Calculated properties

α-cristobalite SiO₂(101) surface with 4.9 single silanol groups per nm², band of the wag of SiH2 bonded to N and O (mixed with the C-C stretch of CH3 bonded to C; one mode per cell) at the reacting site after the step O-SiMe3* + SiH2(NEt2)2 → O-SiH2(NEt2)* + SiMe3(NEt2) (earlier: SiMe3(NMe2) binds at O-H and loses NMe2 as HNMe2), 1.6 nm² cell / r²SCAN+rVV10 (remark: the product may have lower forms) / contribution of the assigned motion to the band 37 %